{"formula": "low-density a-InGaZnO4 (ρ = 5.53 g/cm³)", "case": "H atom (neighbours Zn at 1.79 Å (which has 5 O), Zn at 1.82 Å (3 O); nearest O at 2.31 and 2.51 Å) at interstitial H (charge 0; as H on metal; nearest metals Zn at 1.8 Å, Zn at 1.8 Å, Zn at 2.8 Å, Ga at 3.1 Å and Ga at 3.1 Å)", "xc": "r2SCAN", "remark": "a learned potential made the glass; the structure isn't a minimum in HSE06; this form is never the stable one in HSE06", "isotropic hyperfine coupling a_iso(¹H) [MHz]": 693, "¹H A-tensor principal value (smallest by absolute value) [MHz]": 691, "principal hyperfine parameter Aii of ¹H (second largest in magnitude) [MHz]": 692, "principal value of A(¹H) with the largest magnitude [MHz]": 696}
{"formula": "amorphous SiO2 surface bearing 4.1 OH groups per nm²", "case": "full inhibitor layer of (dimethylamino)dimethyl(octyl)silane (bound by SiMe2(nOct)(NMe2) + H* → SiC10H23* + C2H7N), 1.45 nm² cell, 2.8 molecules per nm²", "xc": "HSE06-D3(BJ)//r²SCAN+rVV10", "remark": "r2SCAN+rVV10 missed its lab check on layers' densities and losses; one patch of a glass that a learned potential made; the slab has a lower form", "mean ΔEr per molecule [eV]": -1.33, "reaction energy for returning the most weakly bound molecule to the layer [eV]": -1.42}
{"formula": "the reaction SiH2Cl2* → SiHCl2* + H* on Si-terminated C54-TiSi2(111) precovered with 8.8 Br per nm²", "case": "1.36 nm² cell", "xc": "harmonic transition-state theory on optB88-vdW//rev-vdW-DF2", "remark": "the same calculation in rev-vdW-DF2 missed its lab check on clean surfaces' barriers; the layer has a lower arrangement that the search missed; the surface itself rearranges; counts from the reactant's rearranged layer; the top may be too high, as its layer is in a higher form than the reactant's; the search may have missed a lower arrangement of the layer; may include a further rebuilding of the surface; the layer is metastable", "log10 of the reactive uptake coefficient at 300 °C, excluding site blocking by the layer": -16.8}
{"formula": "gas-phase DEA channel CoCl(NH2) + e⁻ → CoCl + NH2⁻", "xc": "B2GP-PLYP-D3(BJ)//ωB97X-D3(BJ)", "remark": "not checked against measurements; an electronic state is unsure; spin-contaminated", "thermochemical reaction threshold ΔE(0 K) [eV]": 3.10}
{"formula": "Ti(NH)Cl3* → Ti(HCl)NCl2* on N/Ti-terminated TiN(100)", "xc": "optB88-vdW//rev-vdW-DF2", "remark": "the same calculation in rev-vdW-DF2 missed its lab check", "energy barrier for the surface reaction from the adsorbed initial state [eV]": 2.53}
{"formula": "gaseous VO(NH2)3", "case": "name: triamidooxovanadium", "xc": "ωB97M-V//ωB97X-D3(BJ)", "V 3d character of the excess-electron orbital in the relaxed anion [%]": 81, "N 2p character of the excess-electron orbital in the relaxed anion [%]": 6, "O 2p character of the excess-electron orbital in the relaxed anion [%]": 4, "rms radius of the added electron's orbital at the anion equilibrium geometry [Å]": 1.2}
{"formula": "the aqueous equilibrium [Fe(NH3)5(H2O)]³⁺ + NH3 ⇌ [Fe(NH3)6]³⁺ + H2O", "xc": "ωB97M-V/SMD//B3LYP-D4 with no outer waters", "remark": "this method missed its lab check; the method's mean absolute error on like measurements is 8.1 log units", "log K for binding at 25 °C": 6.3, "standard molar Gibbs energy of reaction at 25 °C [kJ/mol]": -36.1}
{"formula": "GaN", "sg": "P63mc", "case": "Si on N's site at the I1 stacking fault on (0001), charge -1", "xc": "PBEsol on r²SCAN geometries", "remark": "not checked against measurements", "dopant segregation energy at the site closest to the fault plane, taken from the side of the polar fault with the lower dopant energy, negative values meaning segregation is favored [eV]": -0.051}
{"formula": "Si dangling bond (backed by two Si and one Ge) with added F near the interface of HfO2/SiO2 on Si0.75Ge0.25(001) strained to Si", "case": "0.5 Å into the Si0.75Ge0.25 from interface 1, the upper (001) face of Si0.75Ge0.25 against SiO2", "xc": "HISS", "remark": "one site in one model; the site was built around H, so may be tight; a lower structure may be missing; not checked against measurements", "E_pass (vs. F2 molecules, EF at Si0.75Ge0.25 midgap, exothermic if negative) [eV]": -5.15, "passivation reaction energy (negative if exothermic) from HF, releasing 1/2 H2 (Fermi level at mid-gap of Si0.75Ge0.25) [eV]": -2.11}
{"formula": "bare Mo(110)", "case": "tetrakis(dimethylamido)hafnium adsorbed on a full inhibitor layer of butylphosphonic acid (bound by BuPO3H2 → PC4H10O3* + ½ H2; 5.9 per nm²), less one molecule per cell,, 1.54 nm² cell, gas at 10 Pa", "xc": "transition-state theory on optB88-vdW//r²SCAN+rVV10", "remark": "not checked against measurements; the reference layer relaxed to a lower form; with estimated vibrations", "log10 of the fractional coverage of physisorbed or chemisorbed intact molecules in equilibrium with the gas at 250 °C, not counting reactions": -8.2}
{"formula": "H/Ru(0001) (θ = 1 ML, fcc hollows)", "case": "reaction MoO2Cl2 → MoO2Cl* + Cl*, 1.01 nm² cell, gas at 10 Pa", "xc": "transition-state theory on rev-vdW-DF2//r²SCAN+rVV10", "remark": "this method missed its lab check on sticking probabilities; a lower path may exist; another reaction may be faster; the product can fall back, so it assumes a further step that takes 1 s", "log10 of the net turnover frequency in s⁻¹ at 150 °C, neglecting competing reactions": -12.8, "log10 of the net turnover frequency in s⁻¹ at 250 °C, neglecting competing reactions": -12.8, "log10 of the net turnover frequency in s⁻¹ at 350 °C, neglecting competing reactions": -12.9, "log10 of the net turnover frequency in s⁻¹ at 450 °C, neglecting competing reactions": -12.9}
{"formula": "cubic dysprosia", "case": "As_i", "xc": "r2SCAN", "Bader charge of the As atom in charge state +5 [e]": 2.69, "Bader charge of the As atom in charge state +3 [e]": 1.63, "Bader charge of the As atom in charge state +1 [e]": 0.53, "Bader charge of the As atom in charge state -1 [e]": -0.67, "Bader charge of the As atom in charge state -3 [e]": -1.59}
{"formula": "the reaction WO2Br* → WO2* + Br* on W(110)", "xc": "harmonic transition-state theory on optB88-vdW//rev-vdW-DF2", "remark": "the same calculation in rev-vdW-DF2 missed its lab check on barriers; an earlier saddle may be higher", "200 °C forward rate constant, log10(k/s⁻¹)": 8.7, "300 °C forward rate constant, log10(k/s⁻¹)": 9.3, "400 °C forward rate constant, log10(k/s⁻¹)": 9.7, "log10 of the reverse rate coefficient in s⁻¹ per surface site at 300 °C, for unit coverages of the reacting species": 3.9}
{"formula": "the Cu adatom on Al-terminated θ-CuAl2(211)", "case": "ideal cut, lowest-energy termination", "xc": "RPBE", "remark": "not checked against measurements; this ideal face wouldn't be stable in equilibrium", "effective energy of formation at 300 °C with respect to the bulk stoichiometric crystal [eV]": 0.03}
{"formula": "isolated system of one neutral tin atom and one neutral barium atom", "case": "lowest electronic state found, the interaction energy over the bare nuclei's repulsion", "xc": "scalar-relativistic r²SCAN", "remark": "not checked against measurements", "screening function at an interatomic distance of 1.4 Å": 0.00236, "screening function at an interatomic distance of 1.5 Å": 0.00176, "screening function at an interatomic distance of 1.6 Å": 0.00131, "screening function at an interatomic distance of 1.8 Å": 0.000687, "screening function at an interatomic distance of 2 Å": 0.000327, "screening function at an interatomic distance of 2.2 Å": 0.000125}
{"formula": "wurtzite AlN", "sg": "P63mc", "case": "interstitial H, charge +1, C3v symmetry, local vibrational mode: the only one, mainly a stretch of N-H", "xc": "RPBE at r²SCAN's lattice", "harmonic frequency [cm^-1]": 3514}